Calculated properties

crystal	symmetry	method	result
beta-HgS	F-43m	r2SCAN+rVV10	imaginary dielectric function ε_2 (interband only) at 0.5 eV 4.0; imaginary dielectric function ε_2 (interband only) at 0.75 eV 3.6; imaginary dielectric function ε_2 (interband only) at 1 eV 3.4; imaginary dielectric function ε_2 (interband only) at 1.25 eV 3.3; imaginary dielectric function ε_2 (interband only) at 1.5 eV 3.3; imaginary dielectric function ε_2 (interband only) at 2 eV 3.6
La2Ir4ZnSi3	P-4m2	r2SCAN	imaginary dielectric function ε_2 (interband only) at 3 eV 15; imaginary dielectric function ε_2 (interband only) at 5 eV 8.2
Hf4CS5	C2/m, No. 12	r2SCAN	imaginary dielectric function ε_2 (interband only) at 0.5 eV 5.5; imaginary dielectric function ε_2 (interband only) at 0.75 eV 1.4; imaginary dielectric function ε_2 (interband only) at 1 eV 0.49; imaginary dielectric function ε_2 (interband only) at 1.25 eV 0.83; imaginary dielectric function ε_2 (interband only) at 1.5 eV 0.99; imaginary dielectric function ε_2 (interband only) at 2 eV 9.1
Ca3Au2Bi2	Cmmm	r2SCAN+rVV10	imaginary dielectric function ε_2 (interband only) at 0.5 eV 29; imaginary dielectric function ε_2 (interband only) at 0.75 eV 11; imaginary dielectric function ε_2 (interband only) at 1 eV 7.6; imaginary dielectric function ε_2 (interband only) at 1.25 eV 7.7; imaginary dielectric function ε_2 (interband only) at 1.5 eV 10; imaginary dielectric function ε_2 (interband only) at 2 eV 12
ScNiRu2B	P4/mmm	r2SCAN	imaginary dielectric function ε_2 (interband only) at 0.5 eV 21; imaginary dielectric function ε_2 (interband only) at 0.75 eV 19; imaginary dielectric function ε_2 (interband only) at 1 eV 28; imaginary dielectric function ε_2 (interband only) at 1.25 eV 29; imaginary dielectric function ε_2 (interband only) at 1.5 eV 26; imaginary dielectric function ε_2 (interband only) at 2 eV 22
Sr3Ag2In9	Immm	r2SCAN	imaginary dielectric function ε_2 (interband only) at 0.5 eV 58; imaginary dielectric function ε_2 (interband only) at 0.75 eV 44; imaginary dielectric function ε_2 (interband only) at 1 eV 38; imaginary dielectric function ε_2 (interband only) at 1.25 eV 45; imaginary dielectric function ε_2 (interband only) at 1.5 eV 39; imaginary dielectric function ε_2 (interband only) at 2 eV 25
BaAuIn2	Cmcm, No. 63	r2SCAN	imaginary dielectric function ε_2 (interband only) at 3 eV 14; imaginary dielectric function ε_2 (interband only) at 5 eV 4.0
La3Cu2Ge3	Cmcm, No. 63	r2SCAN	imaginary dielectric function ε_2 (interband only) at 0.5 eV 34; imaginary dielectric function ε_2 (interband only) at 0.75 eV 24; imaginary dielectric function ε_2 (interband only) at 1 eV 18; imaginary dielectric function ε_2 (interband only) at 1.25 eV 19; imaginary dielectric function ε_2 (interband only) at 1.5 eV 20; imaginary dielectric function ε_2 (interband only) at 2 eV 18
Y4Pt3Zn	Pmm2, No. 25	r2SCAN	imaginary dielectric function ε_2 (interband only) at 3 eV 11; imaginary dielectric function ε_2 (interband only) at 5 eV 7.2
La6Co2In	C2/m, No. 12	r2SCAN	imaginary dielectric function ε_2 (interband only) at 3 eV 13; imaginary dielectric function ε_2 (interband only) at 5 eV 5.8
BaAu4In6	P-6m2, No. 187	r2SCAN	imaginary dielectric function ε_2 (interband only) at 3 eV 11; imaginary dielectric function ε_2 (interband only) at 5 eV 3.0
Mg3Pd3In2	Immm	r2SCAN	imaginary dielectric function ε_2 (interband only) at 0.5 eV 85; imaginary dielectric function ε_2 (interband only) at 0.75 eV 51; imaginary dielectric function ε_2 (interband only) at 1 eV 41; imaginary dielectric function ε_2 (interband only) at 1.25 eV 39; imaginary dielectric function ε_2 (interband only) at 1.5 eV 26; imaginary dielectric function ε_2 (interband only) at 2 eV 17
CrZn8	I4/mmm	r2SCAN	imaginary dielectric function ε_2 (interband only) at 3 eV 15; imaginary dielectric function ε_2 (interband only) at 5 eV 4.5
BaMgPd	Cmcm, No. 63	r2SCAN+rVV10	imaginary dielectric function ε_2 (interband only) at 3 eV 7.4; imaginary dielectric function ε_2 (interband only) at 5 eV 3.0
Zr4Ga3Ge	Pmm2, No. 25	r2SCAN	imaginary dielectric function ε_2 (interband only) at 0.5 eV 22; imaginary dielectric function ε_2 (interband only) at 0.75 eV 25; imaginary dielectric function ε_2 (interband only) at 1 eV 21; imaginary dielectric function ε_2 (interband only) at 1.25 eV 17; imaginary dielectric function ε_2 (interband only) at 1.5 eV 17; imaginary dielectric function ε_2 (interband only) at 2 eV 17
YAg4Au	F-43m	r2SCAN	imaginary dielectric function ε_2 (interband only) at 0.5 eV 141; imaginary dielectric function ε_2 (interband only) at 0.75 eV 74; imaginary dielectric function ε_2 (interband only) at 1 eV 19; imaginary dielectric function ε_2 (interband only) at 1.25 eV 12; imaginary dielectric function ε_2 (interband only) at 1.5 eV 11; imaginary dielectric function ε_2 (interband only) at 2 eV 16
Sr2Pd3SnGe4	P-4m2, No. 115	r2SCAN	imaginary dielectric function ε_2 (interband only) at 3 eV 9.9; imaginary dielectric function ε_2 (interband only) at 5 eV 7.1
PdGa5	I4/mcm	r2SCAN	imaginary dielectric function ε_2 (interband only) at 0.5 eV 60; imaginary dielectric function ε_2 (interband only) at 0.75 eV 60; imaginary dielectric function ε_2 (interband only) at 1 eV 61; imaginary dielectric function ε_2 (interband only) at 1.25 eV 56; imaginary dielectric function ε_2 (interband only) at 1.5 eV 56; imaginary dielectric function ε_2 (interband only) at 2 eV 43
ThCu2Ge2	I4/mmm, No. 139	r2SCAN	imaginary dielectric function ε_2 (interband only) at 3 eV 17; imaginary dielectric function ε_2 (interband only) at 5 eV 9.9
NbV6W5	Immm, No. 71	r2SCAN	imaginary dielectric function ε_2 (interband only) at 0.5 eV 37; imaginary dielectric function ε_2 (interband only) at 0.75 eV 21; imaginary dielectric function ε_2 (interband only) at 1 eV 22; imaginary dielectric function ε_2 (interband only) at 1.25 eV 22; imaginary dielectric function ε_2 (interband only) at 1.5 eV 23; imaginary dielectric function ε_2 (interband only) at 2 eV 25
Dy5S7	C2/m, No. 12	r2SCAN	imaginary dielectric function ε_2 (interband only) at 3 eV 0.48; imaginary dielectric function ε_2 (interband only) at 5 eV 8.1
vanadium diantimonide	I4/mcm, No. 140	r2SCAN	imaginary dielectric function ε_2 (interband only) at 0.5 eV 43; imaginary dielectric function ε_2 (interband only) at 0.75 eV 42; imaginary dielectric function ε_2 (interband only) at 1 eV 40; imaginary dielectric function ε_2 (interband only) at 1.25 eV 27; imaginary dielectric function ε_2 (interband only) at 1.5 eV 20; imaginary dielectric function ε_2 (interband only) at 2 eV 27
Ba4Ag3Au	Pmm2	r2SCAN	imaginary dielectric function ε_2 (interband only) at 0.5 eV 27; imaginary dielectric function ε_2 (interband only) at 0.75 eV 25; imaginary dielectric function ε_2 (interband only) at 1 eV 23; imaginary dielectric function ε_2 (interband only) at 1.25 eV 21; imaginary dielectric function ε_2 (interband only) at 1.5 eV 13; imaginary dielectric function ε_2 (interband only) at 2 eV 7.7
Sr5Cd4In	P4/mmm, No. 123	r2SCAN	imaginary dielectric function ε_2 (interband only) at 3 eV 4.5; imaginary dielectric function ε_2 (interband only) at 5 eV 3.5